Simulation summary

## NiSi2 (Fm-3m), off-center Cl on Si's site
DFT (PBEsol) results
remark: not checked against measurements; the real crystal may never be dilute in its defects
formation energy relative to that of Cl's most stable site (extreme Ni-rich limit, where a native defect costs no energy): 0.00 eV
formation energy relative to that of Cl's most stable site (extreme Si-rich limit, where a native defect costs no energy): 0.06 eV
formation energy relative to that of Cl's most stable site (chemical potentials midway between their two extremes): 0.00 eV

## CuAu-I ordered InGaAs2 (P-4m2), vacancy of As next to interstitial H, In and Ga in alternate (001) planes (the real alloy is mostly random), charge +2
r2SCAN meta-GGA results
remark: such values missed their lab check; one k-point can split like atoms by about 0.3 eV
initial-state As 3d binding-energy shift from the perfect crystal (mean over 4 atoms 4.0 Å from the defect's centre, the lower in value of 2 sorts there): 0.39 eV
initial-state As 3d binding-energy shift from the perfect crystal (mean over 2 atoms 4.0 Å from the defect's centre, the higher in value of 2 sorts there): 0.58 eV
initial-state As 3d binding-energy shift from the perfect crystal (mean over 4 atoms 4.4 Å from the defect's centre): 0.57 eV

## Ru(0001) surface with a monolayer of hydrogen adsorbed at fcc hollow sites, surface Ru atom (bonded to 3 H and 9 Ru, and to Co of the adsorbate; level with the adsorbate-free surface's top heavy atom) beside reacted Co(CO)3(NO) (turned into C3HCoNO4 (with H from the slab, on H and Ru)), 0.99 nm⁻² coverage
PBEsol ΔSCF on r²SCAN+rVV10 geometries results
remark: its lab check passed, but had no case like this; other products may be lower
core-level Ru 3d5/2 binding energy (from the Fermi level, calibrated to one measured line): 279.72 eV
core-level Ru 3d5/2 binding-energy shift (relative to the substrate's own line): -0.27 eV

## the gas-phase dissociative electron attachment e⁻ + P(OH) → P + OH⁻
PBE0-D3(BJ)//ωB97X-D3(BJ) results
remark: not checked against measurements
thermochemical threshold energy at 0 K: 2.18 eV

## polar orthorhombic (Pca21) HfO2 with Mg on 3.12% of the cation sites and compensating vacancies on 1.56% of the O sites, clamped to the polar phase's (111) plane at -1% biaxial strain, in its own lowest orientation, one quasi-random Hf31MgO63 cell
r²SCAN+rVV10 results
mean Bader charge of Mg: 1.77 e
mean Bader charge of Hf: 2.73 e
mean Bader charge of O: -1.37 e

## non-crystalline In–Ga–Zn oxide with [In]:[Ga]:[Zn] = 2:2:1, O atom (bonded to 2 In and 1 Ga; 3.25 Å from the defect) at interstitial H (charge -1; as a hydroxyl; nearest metals Ga at 2.4 Å, In at 2.6 Å, In at 2.7 Å, In at 3.2 Å and In at 3.2 Å)
r2SCAN meta-GGA results
remark: not checked against measurements; a learned potential made the glass; metals trap two of the electrons, and in HSE06 such forms are almost never as stable as charge +1; includes a lasting rearrangement of the glass; without the cell's charged background, about 0.2 eV higher per unit of positive charge; with the core hole its sign may differ
initial-state O 1s binding-energy shift (relative to its element's mean in the defect-free film): -0.45 eV
initial-state O 1s binding-energy shift (relative to the same atom without the defect): -0.49 eV

## gaseous Si(iPr)3⁺, singlet, cation of: triisopropylsilicon
ωB97X-D3(BJ) results
zero-point energy: 7.725 eV

## low-density amorphous structure of InGaZnO$_{4}$ at 4.75 grams per cubic centimetre, In atom (bonded to 5 O; 3.95 Å from the defect) at an O vacancy holding two H (charge 0; as two H on metals; the missing O was bonded to 1 In and 3 Zn; nearest metals Zn at 1.9 Å, In at 2.0 Å, Zn at 2.1 Å, Zn at 2.9 Å and Zn at 3.1 Å)
HSE06 on r²SCAN geometries results
remark: such values missed their lab check, which had only other elements; a learned potential made the glass
quadrupole coupling C_Q of ¹¹⁵In: -146 MHz

## Cu (111), bare, reaction [I]* + Ru(EtCp)2 → EtCp* + [I]Ru(EtCp) (Ru(EtCp)2 = bis(ethylcyclopentadienyl)ruthenium) at a full inhibitor layer of iodoethane (bound by EtI → C2H5* + I*; 2.7 per nm²), less one molecule per cell,, at a gas pressure of 10 Pa, in a 1.48 nm² simulation cell
transition-state theory on optB88-vdW//r²SCAN+rVV10 results
remark: not checked against measurements; an unconfirmed saddle; with estimated vibrations
log10 of the net rate per site in s⁻¹, ignoring competing reactions (150 °C): -26.0
log10 of the net rate per site in s⁻¹, ignoring competing reactions (250 °C): -20.4
log10 of the net rate per site in s⁻¹, ignoring competing reactions (350 °C): -16.7

## reaction Rh(acac)(cod)* → Rh(cyclo[CH2CH2CHCHCH2CHCHCH])(acac)* + H* on Rh(111) precovered with 2.5 CH3 per nm², 1.57 nm² cell, acac: acetylacetonate, cod: 1,5-cyclooctadiene
rev-vdW-DF2 results
remark: the search may have missed a lower arrangement of the layer
C-H distance in the transition state (breaking bond): 1.52 Å
magnitude of the transition state's imaginary frequency (rigid slab): 917 cm-1
net Bader charge on the adsorbate in the transition state: -0.40 e
zero-point correction to the forward barrier: -0.19 eV

## the midpoint of the slip by 1/6[11-2] on (111) in a random fcc Cu0.667Zn0.333 alloy, without segregation
PBEsol on r²SCAN geometries results
remark: not checked against measurements
generalized stacking fault energy: 132 mJ/m²

## a Si dangling bond (backed by three O) near the interface of SiO2 on Si(001) (model 2), 2.6 Å into the amorphous SiO2 from interface 1, total charge 0, reaction: Si• + H2 → Si-H + H
RPBE results
remark: one path at one site in one model; the reactants have a lower arrangement; the same calculation in HSE06 missed its lab check
energy of the initial state relative to the neutral dangling bond alone and H2 in the gas: 0.62 eV